Calculated properties

Task: estimate the optB88-vdW//rev-vdW-DF2 result for the reaction Ru(EtCp)2* → Ru(cyclo[C(CHCH3)CHCHCHCH])(EtCp)* + H* on Ru(0001) precovered with 1.3 (EtCp) per nm² (1.59 nm² cell) (remark: the same calculation in rev-vdW-DF2 missed its lab check on clean surfaces' barriers).
Answer: activation energy from the adsorbed reactant 0.68 eV and ΔE<sub>a</sub>,app (covered − clean), with gas-phase reference states 0.35 eV